Simulation summary

| Formula | Symmetry | Theory | Maximum sphere-projected spin moment [μ_B] |
|---|---|---|---|
| tetragonal La2MnPt3Si4 | P-4m2, No. 115 | DFT (r2SCAN) | 3.63 |